Computed values

r2SCAN meta-GGA run on LaCoN (P42/mmc) finished: calculated VBM–CBM gap = 0.0 eV
G0W0 with spin-orbit coupling run on orthorhombic BaF2 (Pnma) finished: calculated VBM–CBM gap = 11.0 eV; vs experimental value: BaF2 (Fm-3m): band gap = 10.5 eV
HSE06 hybrid DFT run on Sr2HgMoO6 (C2/m) finished: calculated VBM–CBM gap = 2.4 eV
r2SCAN meta-GGA run on erbium niobate (ErNbO4) (Cmc21) (remark: 4f levels left out) finished: calculated VBM–CBM gap = 3.5 eV
r2SCAN+rVV10 run on KCuH2 (R-3m) finished: calculated VBM–CBM gap = 2.2 eV
HSE06 hybrid DFT run on NaReN2 (R3m) finished: calculated VBM–CBM gap = 0.8 eV
r2SCAN meta-GGA run on sodium orthovanadate (Na3VO4) (P-43m) finished: calculated VBM–CBM gap = 4.4 eV
GW (G₀W₀@r2SCAN) run on Ca2Ti3O8 (C2/m), start: r²SCAN finished: calculated VBM–CBM gap = 4.8 eV